Calculated properties

crystal, space group, method, result
Ba3Pb3V4O16, #146, DFT (r2SCAN), theoretical density 6.17 g cm⁻³; cohesive energy of the solid 5.62 eV/atom
BaPt2Cd4, P42/mnm, DFT (PBE), theoretical density 9.92 g cm⁻³; formation energy ΔEcp relative to the most competing phases -34 meV/atom; cohesive energy of the solid 2.75 eV/atom; DOS at the Fermi level 0.38 per eV per atom
Cs2LiAl3F12, R-3m, DFT (r2SCAN), formation energy -3.68 eV/atom
CsMnSb2, #139, DFT (PBE), formation energy -0.16 eV/atom
Li7CuGa2, #74, DFT (PBE), formation energy -0.16 eV/atom
Cs5Fe2P4, #5, DFT (r2SCAN), theoretical density 3.75 g cm⁻³; formation energy ΔEcp relative to the most competing phases 61 meV/atom; cohesive energy of the solid 2.78 eV/atom; DOS at the Fermi level 0.30 per eV per atom
Cs2KYBr6, #225, r2SCAN0, calculated smallest valence-to-conduction band separation at the same k-point 6.59 eV; theoretical density 3.57 g cm⁻³; formation energy ΔEcp relative to the most competing phases 15 meV/atom
CaY2Al3Si3, #189, DFT (r2SCAN), volume 20.7 Å³/atom